Simulation summary

When BaNiSn3 [I4mm, #107] is calculated with SG4, the density of states within about 0.2 eV of the Fermi level is 0.358 states/eV per atom. We ran WC on BaAg2As2 [I4/mmm] and found that its density of states within about 0.2 eV of the Fermi level is 0.407 states/eV per atom. When BaHfBi2 [R-3m, #166] (biaxial ε_∥ = -1%, (0001) plane) is calculated with MS-PBEl, the density of states within about 0.2 eV of the Fermi level is 0.242 states/eV per atom, the mean Fermi velocity is 6.101 10⁵ m/s, the energy relative to the unstrained cell is 1.535 meV/atom and the mean in-plane stress, positive in tension is -0.627 GPa. When NbMoN [P4/nmm, #129] (biaxial ε_∥ = -1%, (001) plane) is calculated with r²SCAN, the density of states within about 0.2 eV of the Fermi level is 0.277 states/eV per atom, the energy relative to the unstrained cell is 5.368 meV/atom and the mean in-plane stress, positive in tension is -6.902 GPa. When SrNbO3 [P4/mbm, #127] is calculated with AM05, the density of states within about 0.2 eV of the Fermi level is 0.245 states/eV per atom. We ran vdW-DF3-opt1 on TaRh2Al [P4/mmm, #123] and found that its density of states within about 0.2 eV of the Fermi level is 0.510 states/eV per atom and its mean Fermi velocity is 5.858 10⁵ m/s. We ran SCAN on SrTaIr [P4/nmm, #129] and found that its density of states within about 0.2 eV of the Fermi level is 0.691 states/eV per atom. We ran GGA-PBEsol on MoCuAl [Fmmm, #69] (with the lattice vectors of RuCuAl) and found that its density of states within about 0.2 eV of the Fermi level is 0.502 states/eV per atom, its Drude plasma energy (mean over directions) is 3.927 eV and its resistivity times mean free path, ρλ (mean over directions) is 14.64 10⁻¹⁶ Ω m².